First-principles data

formula, space group, case, method, remark, result
Mg₆Pt₂Ag, P3̄m1, -, MACE-MPA-0 (machine-learned potential), -, frequency of the lowest Γ-point optical mode (negative values denote imaginary frequencies) 36.84 1/cm
KGaS₂ (potassium gallium disulfide), I4̄2d, -, DFT (PBEsol), -, frequency of the lowest Γ-point optical mode (negative values denote imaginary frequencies) 65.96 1/cm
SrPdIn, P6̄2m, -, hybrid DFT (HSE06), -, frequency of the lowest Γ-point optical mode (negative values denote imaginary frequencies) 49.98 1/cm
Cu₂PbTe₃, Imm2, -, DFT (PBEsol), -, frequency of the lowest Γ-point optical mode (negative values denote imaginary frequencies) 32.61 1/cm
Ta₃Sc₂S₆, R32, -, PET-MAD-S 1.6 (machine-learned potential), -, frequency of the lowest Γ-point optical mode (negative values denote imaginary frequencies) 127.6 1/cm
Sc₂BiSe, R3m, -, PET-MAD-S 1.6 (machine-learned potential), -, frequency of the lowest Γ-point optical mode (negative values denote imaginary frequencies) 99.88 1/cm
TaSn4S6Se4, P3m1, -, rVV10, -, frequency of the lowest Γ-point optical mode (negative values denote imaginary frequencies) 14.20 1/cm
Ge6Si5C5, Cm, -, SevenNet-0 (machine-learned potential), -, frequency of the lowest Γ-point optical mode (negative values denote imaginary frequencies) 61.61 1/cm
Ti₂Rh₂In, P4/mbm, -, MACE-MPA-0 (machine-learned potential), -, frequency of the lowest Γ-point optical mode (negative values denote imaginary frequencies) 73.77 1/cm
YInPb₂O₇, Imma, -, hybrid DFT (HSE06), -, frequency of the lowest Γ-point optical mode (negative values denote imaginary frequencies) -41.95 1/cm
Na₂LiSbSe₄, I4̄, -, DFT (PBEsol), doubtful: it relaxed to a cell whose proportions differ from the given one's by over 8%, frequency of the lowest Γ-point optical mode (negative values denote imaginary frequencies) 32.45 1/cm; lowest photon energy hν with α ≥ 10 μm⁻¹ 1.938 eV; optical reflectivity at a wavelength of 589 nm 33.35 %; index of refraction at 589 nm 3.401; 589 nm extinction coefficient 1.021; index of refraction at 193 nm 1.631
Co₅AuAgIn₅, Cm, -, SevenNet-l3i5 (machine-learned potential), -, frequency of the lowest Γ-point optical mode (negative values denote imaginary frequencies) 27.02 1/cm
C₂₀H₂₀AsF₆O₄S₁₂, P1̄, -, rVV10, -, frequency of the lowest Γ-point optical mode (negative values denote imaginary frequencies) 32.92 1/cm
Co₂PdFe₄, I4mm, -, MACE-MPA-0 (machine-learned potential), -, frequency of the lowest Γ-point optical mode (negative values denote imaginary frequencies) 98.93 1/cm
KIn₂GaI₄, P2/m, -, DFT (r2SCAN), -, frequency of the lowest Γ-point optical mode (negative values denote imaginary frequencies) -32.57 1/cm
WMoS₃Se, -, "ultrathin sheet, uniaxial strain of +2% in the sheet plane, transverse to the shortest primitive vector, no Poisson relaxation", PET-OMat-S (machine-learned potential), -, frequency of the lowest Γ-point optical mode (negative values denote imaginary frequencies) 119.7 1/cm